| compound | space group | system | functional | lowest optical phonon at the zone centre (negative if imaginary) [cm⁻¹] |
|---|---|---|---|---|
| tetragonal ordered Hf0.5Ti0.5N | No. 123 | under 4 GPa | DFT (PBEsol) | 210.7 |